Computed values

With DFT (PBEsol), we obtain for VMo3B4 (Pm) an incompressibility of 319 GPa.

Calculations on the (100) surface of BaAuSn3 (I4mm) (10.0 Å film) with r2SCAN meta-GGA yield a γ_surf of 0.48 J/m^2.

With r2SCAN+D3(BJ), we obtain for In2Sb4TeSe7 (Pm) (remark: doubtful: it includes the strain energy of another functional's geometry) an alloy formation enthalpy from the R-3m parent compounds InSb2Te4 and InSb2Se4 of -4.240 meV/atom.

With MACE-MPA-0 (machine-learned potential), we obtain for a neutral C interstitial in Yb4Bi3 (I-43d) (28-atom cell, Yb-rich) a formation energy of 3.07 eV.

With r2SCAN meta-GGA, we obtain for Sn on the Bi site (Sn(Bi)) in LaBi2O4I (P4/mmm) (substituted fraction x = 1/8) a unit cell dimension a of 4.001 Å, a c of 9.747 Å, a mean dopant–neighbour distance over the 4 closest atoms of 2.155 Å and a relative change in volume per atom of -0.818 %.

With PET-OMat-S (machine-learned potential), we obtain for AgSn4Sb5 (I4/mmm) a ΔE_f of 0.04 eV per atom.

With r2SCAN meta-GGA, we obtain for Zr2GaC (R3m) a DOS within ~0.4 eV of E_F of 0.375 states/eV per atom.

With PET-MAD-S 1.6 (machine-learned potential), we obtain for a neutral Hf vacancy (site 2 of 3) in Hf3Ta2NbN6 (P3m1) (48-atom cell, from the pure elements) a formation energy of 2.56 eV.

Calculations on BaPtZn4 (Pmma) with HSE06 hybrid DFT yield a DOS within ~0.4 eV of E_F of 0.405 states/eV per atom.

With MS1, we obtain for Mg2La3In (P4/mmm) (remark: doubtful: it includes the strain energy of another functional's geometry) a ΔE_f of -0.28 eV per atom.

Calculations on Ta substituting for V in Ti5VN3 (Cmmm) (1 in 4) with DFT (PBEsol) yield a DOS within ~0.4 eV of E_F of 0.526 states/eV per atom.

Calculations on the RhCu2In(1 0 0) surface (I-4m2) (5.8 Å thin film) with r2SCAN meta-GGA yield a nearest-neighbor distance averaged over all atoms of 2.589 Å, a separation of the film's two opposite outermost atomic planes of 4.352 Å and a minimum atomic pair distance r_min of 2.515 Å.

Calculations on Pb2SnS2Se (P-3m1) with DFT (PBEsol) yield a lowest zone-centre optic mode frequency (negative when imaginary) of 39.18 cm^-1.

Calculations on an atomically thin sheet of Nb2Mo3S7Se3 (Cm) (1L nanosheet) with HSE06+D3(BJ) yield a calculated E_g (direct) of 0.669 eV.

With vdW-DF3-opt2, we obtain for the MgIn2(0 0 1) surface (C2/c) (20.6 Å thin film) a workfunction of 4.03 eV.

With r2SCAN+SOC, we obtain for the Au3InSb2(1 1 0) surface (I4/mmm) (8.4 Å thin film) (remark: doubtful: it includes the strain energy of another functional's geometry) a γ_surf of 0.43 J/m^2.